(0001) face of beta-Si3N4 carrying 6.0 NH2 sites and 6.0 NH sites per nm², band of the antisymmetric deformation of CH3 bonded to C (mixed with the bend of CH bonded to two C and Ru; 3 modes per cell) at the reacting site after the step N-H* + Ru(EtCp)(dmpd) → N-Ru(EtCp)* + Hdmpd (dmpd = 2,4-dimethylpentadienyl), 1.5 nm² cell by GGA-PBEsol (remark: not checked against measurements; the product may have lower forms) -> IR intensity per cell from the dynamic dipole normal to the surface 7.3 km/mol
amorphous InGaZnO4 with 6.9 OH/nm², band of the bend of OH bonded to two Zn (one mode per cell) at the reacting site after the step O-H* + O-MoO2Cl* → (O)2MoO2* + HCl (earlier: MoO2Cl2 binds at O-H and loses Cl as HCl), 1.2 nm² cell by GGA-PBEsol (remark: not checked against measurements; one small patch, and a learned potential made the glass; the product may have lower forms) -> IR intensity per cell from the dynamic dipole normal to the surface 6.9 km/mol
hydroxylated α-Al2O3(0001), with 15.3 bridging OH per nm², band of the rock of CH3 bonded to N (mixed with the bend of OH bonded to two Al; antisymmetric N-C stretch of CH3 bonded to N; the 2nd highest in wavenumber of 3 such; 2 modes per cell) at the reacting site after the step O-H* + SiMe2(NMe2)2 → O-SiMe2(NMe2)* + HNMe2, 1.4 nm² cell by rev-vdW-DF2 (remark: not checked against measurements; the product may have lower forms) -> IR intensity per cell from the dynamic dipole normal to the surface 2.9 km/mol
bare molybdenum (110) substrate, band of the Ta-Cl stretch of Cl bonded to Mo and Ta (mixed with the symmetric Mo-Cl stretch of Cl bonded to three Mo; one mode per cell) at the reacting site after the step TaCl5 → TaCl4* + Cl*, 1.1 nm² cell by GGA-PBEsol (remark: not checked against measurements; the product may have lower forms) -> IR intensity per cell from the dynamic dipole normal to the surface 0.3 km/mol
α-cristobalite SiO2(101) with 4.9 single silanols per nm², band of the symmetric Si-C stretch of CH3 bonded to Si (mixed with the symmetric Si-O stretch of O bonded to two Si; one mode per cell) at the reacting site before the step O-SiMe3* + Sn(NMe2)4 → O-Sn(NMe2)3* + SiMe3(NMe2) (earlier: SiMe3(NMe2) binds at O-H and loses NMe2 as HNMe2), 1.6 nm² cell by rev-vdW-DF2 (remark: not checked against measurements; less sure, as it couples to atoms that were held) -> IR intensity per cell from the dynamic dipole normal to the surface 4.8 km/mol
AlN(10-10) slab with a single H adsorbed on every top-layer N and a single OH on every top-layer Al, band of the bend of NH bonded to three Al (the lower in wavenumber of 2 such; one mode per cell) at the reacting site after the step O-H* + HfCl4 → O-HfCl3* + HCl, 0.9 nm² cell by GGA-PBEsol (remark: not checked against measurements; the product may have lower forms) -> IR intensity per cell from the dynamic dipole normal to the surface 23 km/mol
OH/4H-SiC(0001) (1 ML, Si on-top sites), band of the bend of OH bonded to Si (the higher in wavenumber of 2 such; one mode per cell) at the reacting site before the step O-H* + HfCl4 → O-HfCl3* + HCl, 1.0 nm² cell by rev-vdW-DF2 (remark: not checked against measurements; an idealized termination) -> IR intensity per cell from the dynamic dipole normal to the surface 330 km/mol
bare Al(111), band of the antisymmetric deformation of CH3 bonded to Si (mixed with the antisymmetric deformation of CH3 bonded to Al; 4 modes per cell) at the reacting site after the step SiMe3* → SiMe2* + Me* (earlier: SiMe3(NMe2) dissociates at its bond to NMe2), 1.1 nm² cell by GGA-PBEsol (remark: not checked against measurements; the product may have lower forms) -> IR intensity per cell from the dynamic dipole normal to the surface 1.9 km/mol
hydroxylated bixbyite-type In2O3(111) (3.4 bridging OH nm⁻²), band of the In-O stretch of OH bonded to Hf and In (mixed with the symmetric In-O stretch of OH bonded to three In; one mode per cell) at the reacting site after the step O-H* + HfCl4 → O-HfCl3* + HCl, 1.8 nm² cell by r2SCAN+rVV10 (remark: not checked against measurements; the product may have lower forms; less sure, as it couples to atoms that were held) -> IR intensity per cell from the dynamic dipole normal to the surface 2.9 km/mol
bare ruthenium (0001) substrate, band of the C-C stretch of CH bonded to two C and Ru (mixed with the bend of CH bonded to two C and Ru; the highest in wavenumber of 4 such; one mode per cell) at the reacting site after the step C5H5* → C5H4* + H* (earlier: Cp is adsorbed alone), 1.0 nm² cell by GGA-PBEsol (remark: not checked against measurements; the product may have lower forms) -> IR intensity per cell from the dynamic dipole normal to the surface 0.0 km/mol
hydroxylated m-HfO2(-111) surface (OH coverage: 2.3 nm⁻² terminal, 2.3 nm⁻² bridging), band of the antisymmetric C-H stretch of CH3 bonded to C (3 modes per cell) at the reacting site after the step O-H* + GaEt3 → O-GaEt2* + C2H6, 1.3 nm² cell by r2SCAN+rVV10 (remark: not checked against measurements; the product may have lower forms) -> IR intensity per cell from the dynamic dipole normal to the surface 48 km/mol
otherwise H-covered Si(111), band of the rock of BH3 bonded to Si (2 modes per cell) at the reacting site after the step B2H6(g) → BH3* + BH3(g) (at two neighbouring top atoms (bare Si and bare Si)), 1.2 nm² cell by r2SCAN+rVV10 (remark: not checked against measurements; the product may have lower forms) -> IR intensity per cell from the dynamic dipole normal to the surface 4.9 km/mol
bare iridium (111) substrate, band of the antisymmetric Co-C stretch of CH bonded to two C and Co (2 modes per cell) at the reacting site after the step CoCp(CO)2 → Co(C5H5)(CO)* + CO*, 1.0 nm² cell by GGA-PBEsol (remark: not checked against measurements; the product may have lower forms) -> IR intensity per cell from the dynamic dipole normal to the surface 1.0 km/mol
bare copper (111) substrate, band of the skeletal bend at CH bonded to two C (mixed with the skeletal bend at CH bonded to two C and Cu; skeletal bend at C bonded to two C and N; the highest in wavenumber of 5 such; one mode per cell) at the reacting site after the step aniline → NHPh* + H* (aniline dissociates at a bond to H), 0.9 nm² cell by rev-vdW-DF2 (remark: not checked against measurements; the product may have lower forms) -> IR intensity per cell from the dynamic dipole normal to the surface 0.0 km/mol
Si0.5Ge0.5(100)-(2×1), with one H on each dimer atom, band of the C-C stretch of CH3 bonded to C (mixed with the N-C stretch of CH2 bonded to C and N; the lower in wavenumber of 2 such; 2 modes per cell) at the reacting site after the step Si-H* + Hf(NEtMe)4 → Si-Hf(NEtMe)3* + HNEtMe, 1.2 nm² cell by r2SCAN+rVV10 (remark: not checked against measurements; one random arrangement of the alloy; the product may have lower forms) -> IR intensity per cell from the dynamic dipole normal to the surface 5.2 km/mol